Computed values

Formula	Space group	Case	Method	Formation energy of a 5 nm particle, from slabs that a learned potential relaxed and DFT didn't [eV per atom]
RbZr₈Cl₈	No. 166	-	r²SCAN+rVV10, with faces that a learned potential relaxed and DFT didn't	-1.407
Sc₂O	No. 136	face: (0 0 1)	r²SCAN, with faces that a learned potential relaxed and DFT didn't	-1.918
LiMg2AlTeSe2S	R-3m	-	r²SCAN, with faces that a learned potential relaxed and DFT didn't	-1.164
CsCdGa₃Sn₄Te₄	No. 164	-	r²SCAN+rVV10, with faces that a learned potential relaxed and DFT didn't	-0.246
Fe₁₀Si₃Te₃	No. 11	-	r²SCAN, with faces that a learned potential relaxed and DFT didn't	0.125
SrNiO₃	No. 62	-	r²SCAN, with faces that a learned potential relaxed and DFT didn't	-1.840
Nb₅Si₃P	No. 193	face: (0 0 1)	r²SCAN, with faces that a learned potential relaxed and DFT didn't	-0.426
K₂Ca₄AuSnSb₂	No. 139	-	r²SCAN+rVV10, with faces that a learned potential relaxed and DFT didn't	-0.735
CaHgSn₂P₂	No. 164	face: (0 0 1)	r²SCAN+rVV10, with faces that a learned potential relaxed and DFT didn't	-0.384
ordered HgIn₀.₅Ga₀.₅	No. 122	face: (0 0 1)	r²SCAN+rVV10, with faces that a learned potential relaxed and DFT didn't	0.165
Ca₃MoO₆	No. 148	-	r²SCAN+U, with faces that a learned potential relaxed and DFT didn't	-2.800
Hf₄Ti₂TlPbB₁₀	No. 156	-	r²SCAN, with faces that a learned potential relaxed and DFT didn't	-0.700